We ran r²SCAN + T-matrix and Boltzmann transport on Li_Si in 4H-silicon carbide (4H structure, k site of the Si sublattice, charge state 0, 2S = 3, n_def = 1e20 cm⁻³, isotropic average) (remark: this method missed its lab check; leaves out scattering by the defect's spin or reorientation; the change in the bonds probably reaches beyond the atoms calculated) and found that its κ_L (300 K, boundary MFP 20 nm) is 23.3 W m-1 K-1, its κ_L (300 K, boundary MFP 100 nm) is 47.9 W m-1 K-1 and its κ_L (300 K, boundary MFP 1000 nm) is 89.6 W m-1 K-1.
When As_Zn in indium gallium zinc oxide (#160) (modeled as ordered, net charge +3 per defect, ignoring phonon scattering by free carriers, mean over all directions) is calculated with PBEsol (partly with r²SCAN force constants) + T-matrix and Boltzmann transport (remark: the same calculation in r2SCAN missed its lab check on dopants that give free carriers; the defect's scattering is probably a little low; the real, disordered material conducts heat much less well), the phonon thermal conductivity at 300 K and a defect density of 1 × 10¹⁷ cm⁻³ is 23.2 W m-1 K-1, the phonon thermal conductivity at 300 K and a defect density of 1 × 10¹⁸ cm⁻³ is 23.1 W m-1 K-1, the phonon thermal conductivity at 300 K and a defect density of 1 × 10¹⁹ cm⁻³ is 21.9 W m-1 K-1, the lattice thermal conductivity (LTC) with 1 × 10^20 defects/cm^3 at T = 300 K is 16.6 W m-1 K-1 and the lattice thermal conductivity (LTC) with 1 × 10^21 defects/cm^3 at T = 300 K is 8.87 W m-1 K-1.
When Ni_Ga in monoclinic gallium(III) oxide (octahedral Ga site, charge -1, 2 unpaired electrons, no free-carrier scattering, 1e20 defects/cm³, averaged over directions) is calculated with PBEsol (partly with r²SCAN force constants) + T-matrix and Boltzmann transport (remark: the same calculation in r2SCAN missed its lab check on dopants that give free carriers; leaves out scattering by the defect's spin or reorientation), the κ_lat at 300 K with the defects modeled as pure mass disorder is 16.9 W m-1 K-1.
We ran r²SCAN + T-matrix and Boltzmann transport on N on C's site in C (Fd-3m) (charge -1, no free-carrier scattering) (remark: this method missed its lab check on dopants that give free carriers) and found that its phonon thermal conductivity at 300 K and a defect density of 1 × 10¹⁷ cm⁻³ is 2330 W m-1 K-1, its phonon thermal conductivity at 300 K and a defect density of 1 × 10¹⁸ cm⁻³ is 2260 W m-1 K-1, its phonon thermal conductivity at 300 K and a defect density of 1 × 10¹⁹ cm⁻³ is 1830 W m-1 K-1, its lattice thermal conductivity (LTC) with 1 × 10^20 defects/cm^3 at T = 300 K is 924 W m-1 K-1 and its lattice thermal conductivity (LTC) with 1 × 10^21 defects/cm^3 at T = 300 K is 355 W m-1 K-1.
We ran r²SCAN + T-matrix and Boltzmann transport on Au_Al in w-aluminum nitride (q = -2, defect density 1×10²⁰ cm⁻³, without phonon-carrier scattering, orientational average) (remark: this method missed its lab check on dopants that give free carriers; the defect's scattering is probably a little low; may not be converged in the phonon mesh; rough, as an atom is too loosely held to be harmonic) and found that its lattice thermal conductivity at 300 K with defect scattering from force-constant changes only is 145 W m-1 K-1.